rhombohedral NiMgLa₂O₆ (R3̄) was studied in r²SCAN+U, where its Δa/a (%) per 1% ΔV/V equals 0.35 and its percent expansion of the c axis for 1% volume expansion equals 0.29.